Calculated properties

crystal; space group; case; method; remark; result
bixbyite In2O3; -; phosphorus incorporated on the indium sublattice (P_In), charge +2, C2 symmetry, local vibrational mode: the 3rd highest of 4; RPBE at r²SCAN's lattice; its lab check passed, but had no case like this; harmonic frequency 849 cm⁻¹
InP; -; carbon–sulfur defect pair (C_P–S_P), charge 0, Cs symmetry, local vibrational mode: the 2nd highest of 3; r2SCAN; -; "harmonic frequency 531 cm⁻¹; harmonic mode frequency ω (64-site supercell, Brillouin zone sampled at one point) 529 cm⁻¹; harmonic wavenumber ν̃ with the defect's carbon-12 atom replaced by carbon-13 511 cm⁻¹"
Si; -; interstitial boron (B_i), charge -1, C1 but nearly Cs symmetry, local vibrational mode: the 2nd highest of 3, mainly a stretch of Si-B; r2SCAN; -; "harmonic frequency 576 cm⁻¹; harmonic mode frequency ω (64-site supercell, Brillouin zone sampled at one point) 593 cm⁻¹; mode wavenumber in the harmonic approximation (defect B as B-10 rather than B-11) 595 cm⁻¹"
4H-SiC; -; hydrogen–nitrogen defect pair (H_i–N_i), 4H polytype, charge 0, Cs symmetry, local vibrational mode: the 3rd highest of 8, mainly a stretch of C-N; RPBE at r²SCAN's lattice; -; harmonic frequency 1273 cm⁻¹
gaseous InCl2I⁺; -; doublet, cation of: dichloroiodoindium; ωB97X-D3(BJ); -; "harmonic wave number ν̃ of vibration 1 of 6 in order of increasing energy 34 cm⁻¹; harmonic wave number ν̃ of vibration 2 of 6 in order of increasing energy 82 cm⁻¹; harmonic wave number ν̃ of vibration 3 of 6 in order of increasing energy 89 cm⁻¹; harmonic wave number ν̃ of vibration 4 of 6 in order of increasing energy 152 cm⁻¹; harmonic wave number ν̃ of vibration 5 of 6 in order of increasing energy 388 cm⁻¹; harmonic wave number ν̃ of vibration 6 of 6 in order of increasing energy 478 cm⁻¹"
beta-Si3N4; -; aluminum–silicon defect pair (Al_Si–Si_N), charge +4, Cs symmetry, local vibrational mode: the 3rd highest of 3, mostly of atoms other than the defect's Al, in a phonon gap; r2SCAN; "its lab check passed, but had no case like this; may lie within the host's longitudinal optical band"; harmonic frequency 777 cm⁻¹
ZnS(110) (B3 structure) with a partially dissociated H2S layer (1:1 with surface Zn, one-third present as SH + H); -; band of the S-H stretch of SH bonded to three Zn (2 modes per cell), computational cell 1.2 nm² in area; PBEsol; -; ω_harm (intensity-weighted mean) 2426 cm⁻¹
zinc-blende GaAs; F-43m; B on Ga's site next to a vacancy of Ga, charge -3, Cs symmetry, local vibrational mode: the highest of 3; HSE06 at r²SCAN's lattice; -; harmonic mode frequency ω (64-site supercell, Brillouin zone sampled at one point) 564 cm⁻¹
α-quartz SiO2; #154; hydrogen–oxygen defect pair (H_i–O_i), charge +1, C1 symmetry, local vibrational mode: the highest of 3, mainly a stretch of O-H; PBEsol at r²SCAN's lattice; rough, as the stretch pulls hard on its neighbours; harmonic frequency 2926 cm⁻¹
wurtzite GaN; P63mc; P on N's site next to interstitial H, charge -1, Cs symmetry, local vibrational mode: the 2nd highest of 3; r2SCAN; -; "harmonic frequency 1366 cm⁻¹; harmonic LVM frequency ω after D-for-H substitution at the defect 996 cm⁻¹"
gaseous AlI3⁺; -; doublet, cation of: aluminium triiodide; ωB97X-D3(BJ); -; "harmonic wave number ν̃ of vibration 1 of 6 in order of increasing energy 57 cm⁻¹; harmonic wave number ν̃ of vibration 2 of 6 in order of increasing energy 96 cm⁻¹; harmonic wave number ν̃ of vibration 3 of 6 in order of increasing energy 114 cm⁻¹; harmonic wave number ν̃ of vibration 4 of 6 in order of increasing energy 178 cm⁻¹; harmonic wave number ν̃ of vibration 5 of 6 in order of increasing energy 305 cm⁻¹; harmonic wave number ν̃ of vibration 6 of 6 in order of increasing energy 555 cm⁻¹"
MgO; -; boron–hydrogen defect pair (B_Mg–H_i), charge +2, Cs symmetry, local vibrational mode: the 2nd highest of 7, mainly a stretch of O-B; HSE06 at r²SCAN's lattice; its lab check passed, but had no case like this; harmonic frequency 1227 cm⁻¹
2H-WS2; #194; hydrogen–hydrogen defect pair (H_i–H_i), 2H polytype, at the measured lattice, charge 0, C2h symmetry, local vibrational mode: the 2nd highest of 5, mainly a rattling of the whole H2 molecule; r2SCAN; -; "harmonic frequency 728 cm⁻¹; harmonic vibrational frequency of the doubly deuterated defect (both H → D) 536 cm⁻¹"
AlN(10-10) with 1 ML NH2 atop surface Al and 1 ML H atop surface N (one per site); -; "band of the scissor of CH2 bonded to C and N (mixed with the antisymmetric deformation of CH3 bonded to C; antisymmetric deformation of CH3 bonded to N; 3 modes per cell) at the reacting site after the step N-H* + Hf(NEtMe)4 → N-Hf(NEtMe)3* + HNEtMe, computational cell 0.9 nm² in area"; PBEsol; the product may have lower forms; ω_harm (intensity-weighted mean) 1410 cm⁻¹
hydroxylated m-HfO2(001) surface at a bridging OH coverage of 7.6 nm⁻²; -; "band of the O-H stretch of hydrogen-bonded OH bonded to two Hf (the lower in wavenumber of 2 such; one mode per cell) at the reacting site after the step O-H* + SiMe3(NMe2) → O-SiMe3* + HNMe2, computational cell 1.1 nm² in area"; rev-vdW-DF2; "such values missed their lab check in r2SCAN+rVV10; the product may have lower forms"; harmonic vibrational frequency 3066 cm⁻¹
gaseous RuOBr⁺; -; singlet, cation of: bromooxoruthenium; ωB97X-D3(BJ); a ground state's spin is unsure; "harmonic wave number ν̃ of vibration 1 of 3 in order of increasing energy 132 cm⁻¹; harmonic wave number ν̃ of vibration 2 of 3 in order of increasing energy 355 cm⁻¹; harmonic wave number ν̃ of vibration 3 of 3 in order of increasing energy 1207 cm⁻¹"
gaseous YI2⁺; -; singlet, cation of: yttrium diiodide; ωB97X-D3(BJ); -; "harmonic wave number ν̃ of vibration 1 of 3 in order of increasing energy 43 cm⁻¹; harmonic wave number ν̃ of vibration 2 of 3 in order of increasing energy 256 cm⁻¹; harmonic wave number ν̃ of vibration 3 of 3 in order of increasing energy 303 cm⁻¹"
monoclinic ZnGaInO4; #10; vacancy–hydrogen defect pair (V_Zn–H_i), Ga and Zn ordered in rows, charge -1, Cs symmetry, local vibrational mode: the highest of 3, mainly a stretch of O-H; RPBE at r²SCAN's lattice; -; harmonic frequency 3438 cm⁻¹
clean Si0.25Ge0.75(001)-2×1; -; band of the Si-H stretch of SiH bonded to two Cl and Si (one mode per cell) at the reacting site after the step SiH2Cl2(g) → SiHCl2* + H* (at the two atoms of one dimer (bare Si and bare Si)), computational cell 2.5 nm² in area; PBEsol; the product may have lower forms; harmonic vibrational frequency 2142 cm⁻¹
gaseous GaBr3⁺; -; doublet, cation of: gallium tribromide; ωB97X-D3(BJ); -; "harmonic wave number ν̃ of vibration 1 of 6 in order of increasing energy 66 cm⁻¹; harmonic wave number ν̃ of vibration 2 of 6 in order of increasing energy 90 cm⁻¹; harmonic wave number ν̃ of vibration 3 of 6 in order of increasing energy 124 cm⁻¹; harmonic wave number ν̃ of vibration 4 of 6 in order of increasing energy 228 cm⁻¹; harmonic wave number ν̃ of vibration 5 of 6 in order of increasing energy 244 cm⁻¹; harmonic wave number ν̃ of vibration 6 of 6 in order of increasing energy 437 cm⁻¹"
gaseous Si(NH2)⁻; -; triplet, anion of: amidosilicon; ωB97X-D3(BJ); "a ground state's spin is unsure; the ion is at best metastable"; "harmonic wave number ν̃ of vibration 1 of 6 in order of increasing energy 467 cm⁻¹; harmonic wave number ν̃ of vibration 2 of 6 in order of increasing energy 662 cm⁻¹; harmonic wave number ν̃ of vibration 3 of 6 in order of increasing energy 748 cm⁻¹; harmonic wave number ν̃ of vibration 4 of 6 in order of increasing energy 1563 cm⁻¹; harmonic wave number ν̃ of vibration 5 of 6 in order of increasing energy 3525 cm⁻¹; harmonic wave number ν̃ of vibration 6 of 6 in order of increasing energy 3610 cm⁻¹"
hydroxylated α-Al2O3(0001) surface with 15.3 bridging OH groups per nm²; -; band of the O-H stretch of OH bonded to two Al and Hf (one mode per cell) at the reacting site after the step O-H* + Hf(OMe)4 → O-Hf(OMe)3* + MeOH, computational cell 1.4 nm² in area; r²SCAN+rVV10; "such values missed their lab check in r2SCAN+rVV10; the product may have lower forms"; "harmonic vibrational frequency 3710 cm⁻¹; anharmonicity-corrected wavenumber (Morse model) 3523 cm⁻¹; ω_harm (D in place of H) 2697 cm⁻¹"
Ru(0001) (clean); -; "band of the antisymmetric deformation of CH3 bonded to N (mixed with the umbrella of CH3 bonded to N; the higher in wavenumber of 2 such; 15 modes per cell) at the reacting site after the step Hf(NMe2)4 → Hf(NMe2)3* + NMe2*, computational cell 1.0 nm² in area"; r²SCAN+rVV10; "such values missed their lab check in r2SCAN+rVV10; the product may have lower forms"; "ω_harm (intensity-weighted mean) 1475 cm⁻¹; ω_harm (D in place of H) 1066 cm⁻¹"
zinc-blende Si0.5Ge0.5; -; vacancy–hydrogen defect pair (V_Si–H_i), an ordered alloy, charge -1, C3v symmetry, local vibrational mode: the 2nd highest of 2, a bend or wag of H across its bond to Ge, 2-fold degenerate; RPBE at r²SCAN's lattice; "the ground state's spin is unsure; another spin is lower in r2SCAN"; harmonic mode frequency ω (64-site supercell, Brillouin zone sampled at one point) 479 cm⁻¹